Simulation summary

r2SCAN+rVV10 run on La2I5Cl (Pm) finished: mean electron mass = 7.60 m_e
DFT (r2SCAN) run on Pt₅Pd₂La₂Sb (#127) finished: energy of formation = -0.86 eV/atom